Computed values

We ran r²SCAN on clinopyroxene MgGeO3 (C2/c) and found that its mean coefficient of linear thermal expansion at 1000 K is 10.4 ppm/°C and its mean coefficient of linear thermal expansion at 1300 K is 10.6 ppm/°C. We ran r²SCAN on Ba3ZnSb2O9 (P63/mmc) and found that its mean coefficient of linear thermal expansion at 1000 K is 14.4 ppm/°C. We ran r²SCAN on B33 HfPt and found that its mean coefficient of linear thermal expansion at 100 K is 6.3 ppm/°C, its mean coefficient of linear thermal expansion at 200 K is 7.6 ppm/°C, its mean coefficient of linear thermal expansion at room temperature is 7.9 ppm/°C, its mean coefficient of linear thermal expansion at 400 K is 8.0 ppm/°C, its mean coefficient of linear thermal expansion at 500 K is 8.1 ppm/°C and its mean coefficient of linear thermal expansion at 700 K is 8.2 ppm/°C. We ran r²SCAN on M-YTaO4 and found that its mean coefficient of linear thermal expansion at 1000 K is 9.5 ppm/°C. We ran r²SCAN on L10 MnPd (P4/mmm) and found that its mean coefficient of linear thermal expansion at 1000 K is 13.4 ppm/°C. When Mg2Ge3O8 (C2/m) is calculated with r²SCAN, the mean coefficient of linear thermal expansion at 1000 K is 8.8 ppm/°C. We ran r²SCAN on ordered Hf0.5Ti0.5N (P4/mmm) and found that its mean coefficient of linear thermal expansion at 1000 K is 8.9 ppm/°C and its mean coefficient of linear thermal expansion at 1300 K is 9.0 ppm/°C. When quaternary Heusler MnFeCoSi is calculated with r²SCAN, the mean coefficient of linear thermal expansion at 100 K is 3.7 ppm/°C, the mean coefficient of linear thermal expansion at 200 K is 7.5 ppm/°C, the mean coefficient of linear thermal expansion at room temperature is 8.9 ppm/°C, the mean coefficient of linear thermal expansion at 400 K is 9.5 ppm/°C, the mean coefficient of linear thermal expansion at 500 K is 9.8 ppm/°C and the mean coefficient of linear thermal expansion at 700 K is 10.2 ppm/°C.